DFT results

compound, space group, system, observed, method, remark, result
WSc7Si16, "C2, #5", middle pair, -, r2SCAN+SOC, doubtful: it includes the strain energy of another functional's geometry, binding energy Eb of the defect pair (negative for attraction) 0.178 eV
AlCuPt2, "P4/mmm, #123", -, -, WC, -, electronic DOS in a window of about ±0.4 eV centered on the Fermi energy 0.206 states/eV per atom
lanthanum orthovanadate(001), "I41/a, #88", 14.8 Å film, -, HSE, -, E_surf 0.61 J m-2
InNi3Mg2(11-20), "P63/mmc, #194", 7.6 Å film, -, HSE12s, -, electron work function 3.76 eV
Cu3Ni, "R-3m, #166", -, -, GGA-PBEsol, -, electronic DOS in a window of about ±0.4 eV centered on the Fermi energy 0.642 states/eV per atom
PdMgSrSi2(100), "I-4m2, #119", 8.5 Å film, -, DFT-LDA, doubtful: it includes the strain energy of another functional's geometry, E_surf 1.27 J m-2
Cd6GdLa, "P-6m2, #187", -, -, GGA-PBEsol, -, electronic DOS in a window of about ±0.4 eV centered on the Fermi energy 0.936 states/eV per atom; spin polarization ratio near the Fermi energy -35.32 %; largest on-site spin moment 7.102 μB; alloy formation enthalpy from the P63/mmc parent compounds GdCd3 and LaCd3 8.023 meV/atom
CaYPd4In2, P-6m2, -, -, HSE, -, electronic DOS in a window of about ±0.4 eV centered on the Fermi energy 0.417 states/eV per atom
CoPt4Ni3Si8, Pm, "neutral Pt vacancy (site 1 of 4), 32-atom cell, from the pure elements", -, MACE-MPA-0 (machine-learned potential), -, formation enthalpy 2.18 eV
Cu4Al4RhAg, "P4/m, #83", -, -, HSE, doubtful: it includes the strain energy of another functional's geometry, formation enthalpy -0.43 eV atom⁻¹
Ti2RuAu, P4/mmm, "Hf substituting for Ti, 1 in 16", -, rev-vdW-DF2, doubtful: it includes the strain energy of another functional's geometry, substitutional energy -0.17 eV
Sn2Co2CuAg3, "R-3m, #166", "neutral vacant cobalt site (VCo), 32-atom cell", -, HSE, -, electronic DOS in a window of about ±0.4 eV centered on the Fermi energy 0.254 states/eV per atom; spin polarization ratio near the Fermi energy -17.96 %; largest on-site spin moment 1.900 μB
Hf5TiCN5, Pm, -, -, r²SCAN, -, electronic DOS in a window of about ±0.4 eV centered on the Fermi energy 0.302 states/eV per atom
Ni4PtFeMn4, "P4mm, #99", -, -, HSE, doubtful: it includes the strain energy of another functional's geometry, formation enthalpy -0.30 eV atom⁻¹
Mg2IrZn2, C2/c, -, -, r²SCAN, -, unit-cell edge length a 9.695 Å; b lattice parameter 4.848 Å; length of lattice vector c 7.048 Å; crystallographic density Dx 7.951 g/cm³; ⟨dNN⟩ 2.648 Å; interaxial angle β in the conventional cell 110.4 °
Zn3PdRh2(110), "P4/mmm, #123", 8.4 Å film, -, GGA-PBEsol, -, theoretical Eg 0.00 eV
Ga2MoTi2(101), "P4/mbm, #127", 12.1 Å film, -, HSE12s, -, electron work function 3.95 eV
BaPd2SnSb, P4/nmm, "neutral Ba vacancy, 30-atom cell", -, HSE, -, electronic DOS in a window of about ±0.4 eV centered on the Fermi energy 0.441 states/eV per atom
Sn3Ge3Se4Te2, "Cm, #8", "iodine-for-tellurium substitution (ITe) (next to 4 Ge and 2 Sn), 1 in 6", -, HSE, doubtful: it includes the strain energy of another functional's geometry, substitutional energy 0.80 eV
Hf3CrAl2C2, P3m1, -, -, r²SCAN, -, electronic DOS in a window of about ±0.4 eV centered on the Fermi energy 0.342 states/eV per atom; spin polarization ratio near the Fermi energy 12.58 %; largest on-site spin moment 2.133 μB
ScPtAgZn, F-43m, "(110) surface, 11.3 Å film", -, HSE, -, electronic DOS in a window of about ±0.2 eV centered on the Fermi energy 0.340 states/eV per atom
Al5IrHf, "P4/mmm, #123", "titanium-for-hafnium substitution (TiHf), 1 in 4", -, SG4, -, electronic DOS in a window of about ±0.4 eV centered on the Fermi energy 0.367 states/eV per atom
Sn2GeS2Se4, "P3m1, #156", "neutral fluorine interstitial (F(i)), 36-atom cell, from the pure elements", -, r2SCAN+rVV10, doubtful: it includes the strain energy of another functional's geometry, formation enthalpy -2.47 eV
Sn3GeS3Se5, P3m1, -, -, HSE, -, theoretical max. energy gap near EF 0.762 eV; theoretical ε(lowest unoccupied) − ε(highest occupied) 0.762 eV
NbAu3Te4, "P-43m, #215", "magnesium-for-gold substitution (MgAu), 1 in 12", -, PET-OMat-S (machine-learned potential), -, substitutional energy -0.76 eV
Zn5Au2Ir(100), "I4/mmm, #139", 8.0 Å film, -, r²SCAN, "doubtful: the cells may differ in a second way, such as a distortion that only some of them made, so their differences needn't come from the stated change", film thickness t from the outermost nuclear positions 7.722 Å
Pt5Mo, "P-62m, #189", "neutral vacant platinum site (VPt) (next to 2 Mo and 10 Pt), 36-atom cell", -, r²SCAN, -, average displacement of first-nearest-neighbor atoms away from the defect site -0.070 Å; max. displacement of host atoms 0.126 Å
C3A, "I4/mmm, #139", -, Ca3Al2O6 (Pa-3): Young's modulus 145 GPa, rigid-ion Morse (force field), -, Hill shear modulus 45.87 GPa; Hill Young's modulus EH 124.9 GPa; single-crystal elastic constant C11 197.1 GPa; single-crystal elastic constant C12 190.0 GPa; single-crystal elastic constant C13 80.43 GPa; single-crystal elastic constant C33 264.6 GPa
ordered Hf0.5Zr0.5Ta2MoC3, "Pm, #6", -, -, PET-MAD-S 1.6 (machine-learned potential), -, formation enthalpy -0.60 eV atom⁻¹
Sc2HfB6, P6/mmm, -, -, GGA-PBEsol, -, bulk modulus 221 GPa
Ga5Sr(11-20), "P6/mmm, #191", 6.8 Å film, -, HSEsol, -, electronic DOS in a window of about ±0.2 eV centered on the Fermi energy 0.235 states/eV per atom
AgPt3La2Ge4, "C222, #21", "gallium-for-germanium substitution (GaGe) (site 3 of 3), 1 in 12", -, HSE, -, electronic DOS in a window of about ±0.4 eV centered on the Fermi energy 0.366 states/eV per atom